DFT results

- Al(acac)(CH3)2* → Al(acac)(CH3)* + CH3* on Cu(111), acac: acetylacetonate: rev-vdW-DF2 Al-C separation at the saddle point for the dissociating bond 2.09 angstrom, absolute value of the transition-state imaginary frequency, frozen slab 59 cm⁻¹, net Bader charge on the adsorbate in the activated complex 0.06 e, E_ZPE(TS) − E_ZPE(IS) -0.02 eV
- reaction AlH(CH3)2* → AlH(CH3)* + CH3* on Al-terminated γ-TiAl(110) precovered with 10.2 CH3 per nm², 1.37 nm² cell: rev-vdW-DF2 (remark: the layer has a lower arrangement that the search missed; the surface itself rearranges; the layer rearranges into a higher form than its reference, and a lower one may exist; may include a further rebuilding of the surface) Al-C separation at the saddle point for the dissociating bond 3.26 angstrom, absolute value of the transition-state imaginary frequency, frozen slab 241 cm⁻¹, E_ZPE(TS) − E_ZPE(IS) -0.01 eV
- elementary step Al(CH2CHCH2)I2* + * → AlI2* + CH2CHCH2* on Al-terminated NiAl(100): rev-vdW-DF2 Al-C separation at the saddle point for the dissociating bond 2.57 angstrom, absolute value of the transition-state imaginary frequency, frozen slab 85 cm⁻¹, net Bader charge on the adsorbate in the activated complex -2.57 e, E_ZPE(TS) − E_ZPE(IS) -0.02 eV
- decomposition of adsorbed Al(CH3)3 to adsorbed Al(CH3)2 and adsorbed CH3 on Ru(0001) with 5.9 preadsorbed Cl atoms per nm², 1.02 nm² cell: rev-vdW-DF2 Al-C separation at the saddle point for the dissociating bond 2.52 angstrom, absolute value of the transition-state imaginary frequency, frozen slab 128 cm⁻¹, net Bader charge on the adsorbate in the activated complex 0.63 e, E_ZPE(TS) − E_ZPE(IS) 0.00 eV
- elementary step AlH(CH3)2* + * → AlH(CH3)* + CH3* on Al-terminated Ni2Al3(10-11): rev-vdW-DF2 Al-C separation at the saddle point for the dissociating bond 2.40 angstrom, absolute value of the transition-state imaginary frequency, frozen slab 87 cm⁻¹, net Bader charge on the adsorbate in the activated complex -0.95 e, E_ZPE(TS) − E_ZPE(IS) -0.01 eV